Calculated properties

L10 FePd, double counting: fixed, bands: r2scan, kelvin: 600 | r2SCAN+DMFT at 600 K with a fixed double counting | proportion of states on the magnetic ions at the poorer edge of the DMFT band gap, defined as 0 if the gap is absent or set by a broad band 0.00 % | DMFT lasting moment m averaged over the Fe sites 2.71 Bohr magnetons
intermetallic MnIr (P6_3/mmc) | r2SCAN | ρ 14.82 g/cm³ | cohesive energy per atom 5.55 eV per atom | DOS at the Fermi level 0.625 per eV per atom
F3NY2 (P2/c) | r2SCAN | E_f -3.57 eV per atom
AgFeO4Se (Imma) | r2SCAN+U+rVV10 | ρ 5.78 g/cm³ | energy above the convex hull of competing phases 230 meV/atom
Fr5InTe4 (P-42m) | HSE06 | theoretical min. direct gap 2.04 eV
iron boride (FeB2) (R-3m) | r2SCAN | total magnetic moment per atom 0.00 μB/atom
intermetallic Ni2Pt3 (P-1) | PBEsol+DMFT at 600 K with a fixed double counting, paramagnetic | charge gap of the paramagnetic DMFT solution 0.0 eV | correlation-induced mass enhancement calculated with DMFT 1.57 | Sommerfeld parameter γ per f.u. in dynamical mean-field theory (DMFT) 37.6 mJ/(mol K²) | highest DMFT-calculated instantaneous local moment along the quantization axis 1.07 Bohr magnetons | largest screened local moment along one axis from paramagnetic DMFT 0.37 Bohr magnetons
intermetallic TaFeAl2 (P3m1) | r2SCAN | E_f -0.19 eV per atom
NiO6SbSc2 (P-1) | r2SCAN+U+rVV10 | E_f -2.58 eV per atom
Mo2Si2O7 (Fdd2) | r2SCAN+U | total magnetic moment per atom 0.00 μB/atom
La4SbO4I (P2/m), (201) surface | r2SCAN+D4 | surface formation energy 0.55 J m-2
Bi2NbO5 (P21/c) | r2SCAN+rVV10 | theoretical min. direct gap 0.22 eV
C2Mn4Ti5V2Zr (I-4m2) | r2SCAN | largest local moment 3.00 Bohr magnetons | spontaneous magnetization 0.27 T | absolute spin polarisation at the Fermi level 33 %
MnCoGe2 (Pmn21) | r2SCAN | largest local moment 2.95 Bohr magnetons | spontaneous magnetization 0.60 T | absolute spin polarisation at the Fermi level 57 %
cubic perovskite CuLaO3 | r2SCAN (remark: the crystal is unstable) | energy required to liberate one O2 molecule 1.26 eV per molecule
(110) intermetallic FeRhAl2 surface (P4/mmm) | r2SCAN | work function Φ 4.72 eV
Pd3Cu4Ag (Im-3m) | r2SCAN | bulk elastic modulus 164 GPa
intermetallic Co3Al2 (I4/mmm), double counting: fixed, bands: r2scan, kelvin: 600 | r2SCAN+DMFT at 600 K with a fixed double counting | proportion of states on the magnetic ions at the poorer edge of the DMFT band gap, defined as 0 if the gap is absent or set by a broad band 0.00 %
Ba3SrTi2Re2O12 (Pn-3m) | r2SCAN | bulk elastic modulus 188 GPa
lithium nickel palladium telluride (LiNi2Pd9Te2) (P4/mmm) | r2SCAN | ρ 9.78 g/cm³ | energy above the convex hull of competing phases 71 meV/atom | cohesive energy per atom 3.93 eV per atom | DOS at the Fermi level 0.35 per eV per atom
Al2MoO6 (P21/c) | r2SCAN+rVV10 | theoretical E_gap 2.95 eV
K2Se2O7 (P1) | r2SCAN | total magnetic moment per atom 0.00 μB/atom
AcRuO3 (Pm-3m) | r2SCAN | ρ 9.66 g/cm³ | energy above the convex hull of competing phases 125 meV/atom | cohesive energy per atom 5.97 eV per atom | DOS at the Fermi level 0.45 per eV per atom
titanium vanadium nitride (TiVN2) (Pmmn) | r2SCAN | total magnetic moment per atom 0.00 μB/atom